Simulation summary

1. AlGaN₂ (space group #156): GGA-PBE shear modulus (Hill average) 111.3 GPa, Young's modulus (Hill average) 277.8 GPa, energy relative to the Pmn21 structure 3.50 meV/atom, Poisson's ratio (Hill average) 0.248, Vickers hardness (empirical estimate) 16.81 GPa
2. Al₃InP₂As₂ (space group #6): LDA hole mass (harmonic mean over directions) 0.195 m_e
3. Mo₂SiGe₃ (space group #6), at 5 GPa: r²SCAN lattice constant a 6.217 Å, lattice constant b 3.396 Å, lattice constant c 8.472 Å, density 8.129 g/cm³, mean distance to the nearest neighbour 2.544 Å, shortest distance from Ge to its first shell of neighbours 2.474 Å
4. In₅GaSbBi₅ (space group #25), -1% uniaxial strain along [010]: PBE+D3(BJ) calculated band gap 0.0 eV